{"formula": "amorphous SiO2 with 4.1×10¹⁴ OH/cm²", "case": "dimethylbis(methylcyclopentadienyl)hafnium adsorbed on a full inhibitor layer of bis(dimethylamino)dimethylsilane (bound by SiMe2(NMe2)2 + H* → SiC4H12N* + C2H7N; 2.1 per nm²), less one molecule per cell,, slab cell with a surface area of 1.45 nm²", "xc": "transition-state theory on ωB97M-V//r2SCAN+rVV10", "remark": "not checked against measurements; one patch of a glass that a learned potential made; the reference layer relaxed to a lower form; the slab has a lower form; with estimated vibrations", "molecular desorption activation energy from the local Arrhenius slope at 250 °C [eV]": 0.93, "log10 of the rate constant for non-dissociative desorption in s⁻¹ at 150 °C": 7.2, "log10 of the rate constant for non-dissociative desorption in s⁻¹ at 250 °C": 9.4, "log10 of the rate constant for non-dissociative desorption in s⁻¹ at 350 °C": 10.8}